DFT results

DFT (r2SCAN) gives the aluminum–germanium complex (AlLa–GeLa) in hexagonal lanthana (#164) (charge -3, at a 4-fold site of O, C1 symmetry, local vibrational mode: the highest of 4, mainly a stretch of O-Al) (remark: its lab check passed, but had no case like this) a harmonic vibrational frequency of 743 cm^-1 and a harmonic wavenumber after ¹⁶O → ¹⁸O isotopic substitution of one oxygen atom 1.75 Å from the defect's aluminum of 721 cm^-1.

DFT (PBEsol) gives the band of the Ge-H stretch of GeH bonded to three Ge (one mode per cell) beside the reacting site before the step SiH3CH3(g) → SiH2CH3* + H* (at two bonded surface atoms (bare Ge and bare Ge)) on otherwise H-covered Ge(110) (1.4 nm² cell) a harmonic frequency of 1958 cm^-1.

r²SCAN+rVV10 predicts that the band of the skeletal bend at N bonded to two C and two Mo (mixed with the rock of CH3 bonded to N; symmetric Mo-N stretch of N bonded to two C and two Mo; one mode per cell) at the reacting site before the step NMe2* → MeN=CH2* + H* (earlier: NMe2 is adsorbed alone) on clean Mo(110) surface (1.1 nm² cell) (remark: such values missed their lab check in r2SCAN+rVV10) has a harmonic frequency of 514 cm^-1 and a harmonic frequency with H replaced by D of 439 cm^-1.

r²SCAN+rVV10 gives the band of the bend of OH bonded to two Zn (mixed with the bend of OH bonded to Ga; the higher in wavenumber of 2 such; one mode per cell) at the reacting site after the step O-HfCl3* + H2O → O-HfCl2(OH)* + HCl (earlier: HfCl4 binds at O-H and loses Cl as HCl) on amorphous InGaZnO$_4$ with a surface OH density of 6.9 nm⁻² (1.2 nm² cell) (remark: such values missed their lab check in r2SCAN+rVV10; one small patch, and a learned potential made the glass; other bonds also changed, which the equation doesn't show; the product may have lower forms) a harmonic frequency of 907 cm^-1 and a harmonic frequency with H replaced by D of 675 cm^-1.